Computed values

PBE0-D3(BJ)//ωB97X-D3(BJ) run on gas-phase dissociation GeCl3(Me-amd) → GeCl3 + Me-amd, Me-amd: N,N'-dimethylacetamidinato (remark: not checked against measurements) finished: bond dissociation energy at 0 K = 3.22 eV